Simulation summary

Al2Ga2S5Se (C2), -1.5% biaxial strain in the (001) plane / DFT-HSE06 / unit-cell parameter a: 10.53 Å / unit cell dimension b: 6.021 Å / c-axis lattice parameter: 6.679 Å / calculated density: 4.049 g/cm3 / avg. NN distance rNN: 2.367 Å / distance from selenium to the closest atom in its first coordination shell: 2.483 Å
orthorhombic C4H16Cl6N2Pt (#71), uniaxially strained by -2.4% along [100], zero transverse strain / mBEEF (remark: doubtful) / harmonic average of the effective mass of holes over crystal directions: 4.978 m_0
tetragonal AuCuIn2O2Se2 (#115) / WC / electronic density of states near the Fermi level (within about 0.2 eV): 0.284 states/eV per atom
monoclinic Sc2In2P3F3 (#5), -3% strain applied along the [010] axis / DFT-PBEsol / mean atomic volume: 20 Å³/atom
tetragonal Pd6Si (#123) / DFT-HSE06 / electronic density of states near the Fermi level (within about 0.2 eV): 0.314 states/eV per atom
monoclinic Cd5Be3S7Te (#8), -1% strain applied along the [010] axis / MACE-MPA-0 (machine-learned potential) / strain-induced change in total energy: 0.384 meV atom⁻¹ / uniaxial stress (+ tensile, − compressive): -0.553 GPa
orthorhombic Mn3Co2Ni7 (#47) / DFT-PBEsol / unit-cell parameter a: 3.466 Å / unit cell dimension b: 3.505 Å / c-axis lattice parameter: 10.52 Å / calculated density: 9.018 g/cm3 / avg. NN distance rNN: 2.459 Å / distance from cobalt to the closest atom in its first coordination shell: 2.450 Å
Zr2TiZn3 (P4/mmm) / DFT-PBEsol / lowest optical-branch frequency at the BZ center (negative for an imaginary mode): 105.4 cm^-1
trigonal Sn3Se4Te2 (#156) / DFT-r2SCAN / electronic density of states near the Fermi level (within about 0.2 eV): 0.470 states/eV per atom
orthorhombic In2GaAlSb4 (#38), (001)-plane biaxial strain: +1% / DFT-PBEsol / strain-induced change in total energy: 1.295 meV atom⁻¹ / avg. in-plane stress (+ = tension): 0.659 GPa
triclinic C10H7N3 (#2), (010)-plane biaxial strain: +1.2% / PET-MAD-S 1.6+D3(BJ) (machine-learned potential) / strain-induced change in total energy: 0.145 meV atom⁻¹ / avg. in-plane stress (+ = tension): 0.220 GPa
rhombohedral Fe5Co2Ni (#160) / DFT-PBEsol / vt (polycrystal): 3.267 km s⁻¹ / Debye temperature from elastic constants: 489.3 K